Calculated properties

Crystal  System  Method  Remark  Result
interface-adjacent As vacancy in the Al₂O₃/In₀.₅Ga₀.₅As(001) heterostructure with a cation-terminated In₀.₅Ga₀.₅As surface  2.0 Å into the In₀.₅Ga₀.₅As from interface 1, the upper cation-terminated (001) face of In₀.₅Ga₀.₅As against Al₂O₃, site bonded to 2 Ga + 2 In  DFT-HSE06  one site in one model; one charge is only metastable; includes a wider rearrangement of the stack; this method missed its lab check; includes rebonding  vertical transition level relative to the valence band maximum of In₀.₅Ga₀.₅As, q = 0 → -1 0.99 eV; ionic relaxation energy in charge state -1 after a vertical transition from charge state 0 0.44 eV; vertical transition level relative to the valence band maximum of In₀.₅Ga₀.₅As, q = -1 → 0 0.23 eV; ionic relaxation energy in charge state 0 after a vertical transition from charge state -1 0.32 eV; mass-weighted structural difference between the equilibrium geometries in charge states 0 and -1 5.3 amu^½ Å
Ga at the As site near the interface of pseudomorphic In₀.₅Ga₀.₅As on an InP(001) substrate  3.8 Å into In₀.₅Ga₀.₅As from interface no. 1, site having 2 Ga and 2 In atoms as bonding partners  DFT-HSE06  one site in one model; one charge is only metastable; this method missed its lab check; includes rebonding  vertical transition level relative to the valence band maximum of In₀.₅Ga₀.₅As, q = +1 → 0 0.16 eV; ionic relaxation energy in charge state 0 after a vertical transition from charge state +1 0.21 eV; mass-weighted structural difference between the equilibrium geometries in charge states +1 and 0 5.4 amu^½ Å